ordered LiHf₀.₇₅Ti₀.₂₅RhPb in P-43m | HSE06 | absorption edge at α = 10 μm⁻¹ 2.042 eV | reflectance at 589 nm 49.84 % | optical constant n at 589 nm 5.692 | k at 589 nm 0.779 | optical constant n at 193 nm 1.794 | k at 193 nm 2.559
Cu₂TiF₆ in P-31m | PBEsol | absorption edge at α = 10 μm⁻¹ 0.911 eV | reflectance at 589 nm 7.443 % | optical constant n at 589 nm 0.911 | k at 589 nm 0.534 | optical constant n at 193 nm 1.860 | k at 193 nm 0.678
K₂Au₄AsPSe₈ in P222 | PBEsol | absorption edge at α = 10 μm⁻¹ 1.665 eV | reflectance at 589 nm 32.34 % | optical constant n at 589 nm 3.414 | k at 589 nm 0.836 | optical constant n at 193 nm 1.856 | k at 193 nm 1.677
CsHg2TlTe2Se2 in C2 | CAM-B3LYP | absorption edge at α = 10 μm⁻¹ 4.693 eV | reflectance at 589 nm 14.69 % | optical constant n at 589 nm 2.243 | k at 589 nm 0.000 | optical constant n at 193 nm 2.366 | k at 193 nm 1.336
Na₃PS₄ (sodium tetrathiophosphate) in Pmn2₁ | LDA | absorption edge at α = 10 μm⁻¹ 3.756 eV | reflectance at 589 nm 13.46 % | optical constant n at 589 nm 2.159 | k at 589 nm 0.000 | optical constant n at 193 nm 2.037 | k at 193 nm 0.917
CsNa₂AgO₂ in Fmmm | r²SCAN | absorption edge at α = 10 μm⁻¹ 3.260 eV | reflectance at 589 nm 13.26 % | optical constant n at 589 nm 2.145 | k at 589 nm 0.000 | optical constant n at 193 nm 1.097 | k at 193 nm 1.324
SrAg2GeS4 in I222 | HSE06 | absorption edge at α = 10 μm⁻¹ 3.567 eV | reflectance at 589 nm 17.84 % | optical constant n at 589 nm 2.462 | k at 589 nm 0.003 | optical constant n at 193 nm 2.639 | k at 193 nm 1.329
BaLaCuS₃ in Cmcm | GW (G0W0@r2SCAN) | absorption edge at α = 10 μm⁻¹ 3.495 eV | reflectance at 589 nm 20.02 % | optical constant n at 589 nm 2.619 | k at 589 nm 0.001 | optical constant n at 193 nm 2.540 | k at 193 nm 1.538
Ir₃RhP₈ in P1 | r²SCAN | absorption edge at α = 10 μm⁻¹ 1.784 eV | reflectance at 589 nm 43.08 % | optical constant n at 589 nm 4.682 | k at 589 nm 0.784 | optical constant n at 193 nm 2.068 | k at 193 nm 2.522
BeAg₂SiTe₄ in I-4 | HSE06 | absorption edge at α = 10 μm⁻¹ 2.480 eV | reflectance at 589 nm 28.09 % | optical constant n at 589 nm 3.255 | k at 589 nm 0.029 | optical constant n at 193 nm 1.981 | k at 193 nm 2.129
Cs2AgCuBr5Cl in I4mm | HSE06 (remark: doubtful) | absorption edge at α = 10 μm⁻¹ 0.489 eV | reflectance at 589 nm 24.32 % | optical constant n at 589 nm 1.029 | k at 589 nm 1.150 | optical constant n at 193 nm 2.019 | k at 193 nm 0.362
Ag₃TeSeS₂F in Cm | M06-HF | absorption edge at α = 10 μm⁻¹ 7.668 eV | reflectance at 589 nm 10.47 % | optical constant n at 589 nm 1.957 | k at 589 nm 0.000 | optical constant n at 193 nm 2.314 | k at 193 nm 0.000